First-principles data

Q: What does r²SCAN+rVV10 give for the band of the Si-O stretch of OH bonded to Si (the higher in wavenumber of 2 such; one mode per cell) at the reacting site before the step O-H* + O-HfBr3* → (O)2HfBr2* + HBr (earlier: HfBr4 binds at O-H and loses Br as HBr) on amorphous SiO2 with 4.1 OH per nm² (1.5 nm² cell) (remark: one small patch, and a learned potential made the glass)?
A: The mean length of the stretching bonds is 1.589 Å, the Cartesian force constant between the bond's two atoms (along the bond) is 33.0 eV/Å² and the share of the named motion in the band is 69 %.